Calculated properties

[HSE06+D3(BJ)] MoSbBi in #139, at 2 GPa (remark: doubtful): electronic density of states near the Fermi level (within about 0.2 eV) = 0.424 states/eV per atom
[DFT-PBEsol] Nb2VSi2 (niobium vanadium silicide) in #127: electronic density of states near the Fermi level (within about 0.2 eV) = 0.769 states/eV per atom, shear modulus (VRH average) = 127.7 GPa, VRH Young's modulus = 317.3 GPa, second-order elastic constant C11 = 355.3 GPa, second-order elastic constant C12 = 131.2 GPa, second-order elastic constant C13 = 139.7 GPa
[revTPSS] intermetallic HfCu4Ga in #216: electronic density of states near the Fermi level (within about 0.2 eV) = 0.564 states/eV per atom
[DFT-HSE06] MnIrCoGe (manganese iridium cobalt germanide) in #216, at 12 GPa: electronic density of states near the Fermi level (within about 0.2 eV) = 0.207 states/eV per atom, spin polarisation near the Fermi level = 59.68 %, largest atomic spin magnetic moment = 3.761 μ_B
[SG4] LaPdCuGa in R3m: electronic density of states near the Fermi level (within about 0.2 eV) = 0.682 states/eV per atom, mean Fermi speed = 4.292 10⁵ m/s
[DFT-PBEsol] MnPd5P (manganese palladium phosphide) in #123, on the lattice of MnNi5P: electronic density of states near the Fermi level (within about 0.2 eV) = 0.229 states/eV per atom, spin polarisation near the Fermi level = 64.69 %, largest atomic spin magnetic moment = 3.510 μ_B
[DFT-HSE06] CdCuSb2 (cadmium copper antimonide) in #38: electronic density of states near the Fermi level (within about 0.2 eV) = 0.268 states/eV per atom, mean Fermi speed = 11.88 10⁵ m/s
[r2SCAN+SOC] MoFe2InN (molybdenum iron indium nitride) in #123: electronic density of states near the Fermi level (within about 0.2 eV) = 0.529 states/eV per atom, largest atomic spin magnetic moment = 2.388 μ_B, largest magnitude of the atomic orbital moment μL = 0.056 μ_B
[PBEsol+SOC] ordered Sn0.125Si0.375Ge0.5 in #156: electronic density of states near the Fermi level (within about 0.2 eV) = 0.103 states/eV per atom
[LAK] CaSn2As (calcium tin arsenide) in #123: electronic density of states near the Fermi level (within about 0.2 eV) = 0.444 states/eV per atom
[DFT-r2SCAN] Mg3Y3PtSi2 (magnesium yttrium platinum silicide) in #189: electronic density of states near the Fermi level (within about 0.2 eV) = 0.333 states/eV per atom
[DFT-HSE06] RuCuGa2 in P4/mmm: electronic density of states near the Fermi level (within about 0.2 eV) = 0.310 states/eV per atom, mean Fermi speed = 7.924 10⁵ m/s
[DFT-PBEsol] intermetallic HfZn in #129: electronic density of states near the Fermi level (within about 0.2 eV) = 0.679 states/eV per atom, mean Fermi speed = 3.478 10⁵ m/s
[DFT-r2SCAN] Hf3Se2 (hafnium selenide) in #139, +0.5% uniaxial strain along [110]: electronic density of states near the Fermi level (within about 0.2 eV) = 0.293 states/eV per atom
[DFT-PBEsol] HfTiNbN3 in I4mm, at 4.5 GPa: electronic density of states near the Fermi level (within about 0.2 eV) = 0.381 states/eV per atom
[DFT-PBEsol] intermetallic MnCo2Pt in #123: electronic density of states near the Fermi level (within about 0.2 eV) = 1.576 states/eV per atom, mean Fermi speed = 2.526 10⁵ m/s, spin polarisation near the Fermi level = 57.55 %, shear modulus (VRH average) = 141.0 GPa, VRH Young's modulus = 346.3 GPa, second-order elastic constant C11 = 393.7 GPa